Compound & Symmetry & Method & Shear modulus μ [GPa] & Young's modulus of elasticity [GPa] & Transverse contraction ratio & Mass per unit volume [g/cm^3] & Modulus of hydrostatic compression [GPa] & A^U \\
\hline
HfNbCr & #74 & r2SCAN meta-GGA & 49.6 & 132 & 0.33 & 9.98 & 125 & 0.20 \\
Pd$_{12}$ZnSb$_{3}$ & #123 & r2SCAN meta-GGA & 52.7 & 142 & 0.35 & 11.2 & 161 & 0.24 \\
Cs2SnTe2Se & C2/m & r²SCAN+rVV10 & 5.3 & 13.7 & 0.30 & 4.50 & 10.5 & 5.0 \\
CoAuSe$_{4}$ & #10 & r2SCAN meta-GGA & 37.6 & 90.9 & 0.21 & 7.56 & 48.4 & 1.0 \\